- Si(100)-(2×1), with one Br on each dimer atom, etch step (*Si)2SiBr2 → the surface without it + SiBr2(g) (SiBr2 leaving; once the site has reacted with 1 HBr), 1.18 nm² cell: transition-state theory on HSE06-D3(BJ)//r2SCAN+rVV10 with a ωB97M-V cluster correction (remark: r2SCAN+rVV10 missed its lab check on barriers; includes the strain of a crowded layer; the products lie above the transition state) log10[k(25 °C)/s⁻¹] for crossing the barrier -19.7, log10[k(250 °C)/s⁻¹] for crossing the barrier -5.2, log10[k(600 °C)/s⁻¹] for crossing the barrier 2.6
- α-quartz SiO2(0001) with a geminal silanol density of 9.7 nm⁻², etch step (*O)2Si(OH)2 + H2O(g) + H2O(g) → (*O)Si(OH)3 + *OH + H2O(g) (H2O breaking the Si-O back bond, with a second H2O as the proton's relay), 1.44 nm² supercell: transition-state theory on HSE06-D3(BJ)//r2SCAN+rVV10 with a CCSD(T) cluster correction (remark: r2SCAN+rVV10 missed its lab check on barriers) log₁₀[k(25 °C)/s⁻¹] for reaction from the adsorbed complex -24.1, log₁₀[k(250 °C)/s⁻¹] for reaction from the adsorbed complex -8.8, log₁₀[k(600 °C)/s⁻¹] for reaction from the adsorbed complex -0.6
- adsorbate-free Si(001)-(2×1) surface whose three outermost layers are germanium, reaction SiHCl3(g) → SiHCl2* + Cl* (dissociative adsorption; the two halves go to the two atoms of one dimer) at whichever two nearby dimer atoms give the lowest path (bare Ge and bare Ge), surface cell area 2.36 nm²: transition-state theory on r2SCAN+rVV10 (remark: this method missed its lab check on barriers) lg(k/s⁻¹), adsorbed state → TS, at 800 °C 9.7, lg(k/s⁻¹), adsorbed state → TS, at 1000 °C 10.0